Calculated properties

With r2SCAN meta-GGA, we obtain for Ag3NSeO3 (R3c) an electron effective mass in the ab plane of 0.43 mₑ and an electron effective mass along c of 0.58 mₑ.